Crystal	Space group	System	Method	Result
tetragonal ordered Ba2Mg0.5Cd0.5	P4/mmm, tetragonal	-	HISS	second-order elastic constant C33 20.27 GPa; second-order elastic constant C44 8.80 GPa; ν (Hill average) 0.210; polycrystalline P-wave velocity 2.604 km/s; polycrystalline transverse sound velocity 1.578 km/s; θD from the mean sound velocity 141.1 K
ZrIrIn5	P4/mmm	-	r2SCAN+SOC	cell volume per atom 21.8 Å³ per atom
Ta2V3Nb	R-3m	-	LDA	cell volume per atom 15.2 Å³ per atom
orthorhombic Ti2IrCu5	C222, orthorhombic	-	WC	N(E) within ~0.2 eV of EF 0.574 states/eV per atom
orthorhombic BeZn3S2Se2	Cmm2, orthorhombic	biaxially strained by +1% in the (001) plane	TASK	computed smallest direct gap 3.730 eV
cubic MnCu2Sb	Fm-3m, cubic	-	PBEsol	N(E) within ~0.2 eV of EF 0.463 states/eV per atom; avg. Fermi velocity vF 4.487 10⁵ m/s; electron spin polarization in an energy window around EF -38.39 %; largest atomic spin magnetic moment 3.657 μB
rhombohedral VRuCoSi3	R3m, rhombohedral	at 3 GPa	LDA	N(E) within ~0.2 eV of EF 0.719 states/eV per atom
KTlO2	P-3m1	-	rMGGAC	electron band mass 0.34 m_e